Simulation summary

With Boltzmann equation in r²SCAN+U, we obtain for monoclinic HfVO4 (hafnium vanadium oxide) (No. 13) (temperature: 300) (remark: without scattering by spins) a κl,avg at room temperature from r²SCAN+U of 8.27 W/(m·K), a κ_lat along the lowest-conductivity axis (T = 300 K, BTE, r²SCAN+U) of 6.02 W/(m·K) and a r2SCAN+U Boltzmann-transport phonon thermal conductivity anisotropy factor (highest/lowest direction) at room temperature of 1.61. Calculations on LaMoO3 (Pnma) (temperature: 300) with Boltzmann equation in r²SCAN+U (remark: without scattering by spins) yield a κl,avg at room temperature from r²SCAN+U of 5.20 W/(m·K), a κ_lat along the lowest-conductivity axis (T = 300 K, BTE, r²SCAN+U) of 4.95 W/(m·K) and a r2SCAN+U Boltzmann-transport phonon thermal conductivity anisotropy factor (highest/lowest direction) at room temperature of 1.08.